We ran DFT (r2SCAN) on Mo3Co in No. 223 (remark: doubtful) and found that its Voigt–Reuss–Hill shear modulus is 113.0 GPa, its VRH Young's modulus is 295.0 GPa, its C11 is 469.6 GPa, its C12 is 144.5 GPa, its C44 is 88.25 GPa and its ν_VRH is 0.306.
We ran SevenNet-0+D3(BJ) (machine-learned potential) on ordered In0.5Ga0.5Se0.5S0.25Te0.25 in No. 8 and found that its Voigt–Reuss–Hill shear modulus is 12.12 GPa, its VRH Young's modulus is 31.73 GPa, its ω_max(Γ) of the simulation cell is 270.2 cm^-1, its ΔE_mix vs. Cm In2Ga2Se3Te and Cm In2Ga2S3Te is 9.350 meV/atom and its ν_VRH is 0.309.
When MgZr4Ag in No. 123 is calculated with EAM (force field), the Voigt–Reuss–Hill shear modulus is 30.31 GPa, the VRH Young's modulus is 82.20 GPa, the C11 is 151.2 GPa, the C12 is 52.81 GPa, the C13 is 84.18 GPa and the C33 is 111.5 GPa.
We ran MACE-MPA-0 (machine-learned potential) on TiZr3Mo2C3 in No. 156 and found that its Voigt–Reuss–Hill shear modulus is 45.57 GPa, its VRH Young's modulus is 124.0 GPa, its C11 is 286.2 GPa, its C12 is 97.18 GPa, its C13 is 87.30 GPa and its C33 is 225.0 GPa.
When Rb3ClBr2 in No. 164 is calculated with MACE-MPA-0 (machine-learned potential), the Voigt–Reuss–Hill shear modulus is 6.67 GPa, the VRH Young's modulus is 16.99 GPa, the C11 is 21.08 GPa, the C12 is 7.21 GPa, the C13 is 9.58 GPa and the C33 is 17.57 GPa.
We ran MACE-MPA-0 (machine-learned potential) on ordered Hf0.5Zr0.5GeO4 in No. 119 and found that its Voigt–Reuss–Hill shear modulus is 76.74 GPa, its VRH Young's modulus is 203.4 GPa, its ω_max(Γ) of the simulation cell is 850.5 cm^-1, its ΔE_mix vs. I41/amd ZrGeO4 and I41/amd HfGeO4 is 0.108 meV/atom, its ν_VRH is 0.325 and its v_L (polycrystal) is 6.889 km s⁻¹.
We ran PET-OMat-S (machine-learned potential) on ordered PbS0.25Se0.5Te0.25 in No. 160 and found that its Voigt–Reuss–Hill shear modulus is 21.99 GPa, its VRH Young's modulus is 56.35 GPa, its C11 is 70.96 GPa, its C12 is 24.37 GPa, its C13 is 34.21 GPa and its C33 is 59.09 GPa.
When Be4Mg3Se2Te5 in No. 160 is calculated with PET-MAD-S 1.6+D3(BJ) (machine-learned potential), the Voigt–Reuss–Hill shear modulus is 24.02 GPa, the VRH Young's modulus is 61.90 GPa, the C11 is 84.53 GPa, the C12 is 29.19 GPa, the C13 is 25.48 GPa and the C33 is 112.0 GPa.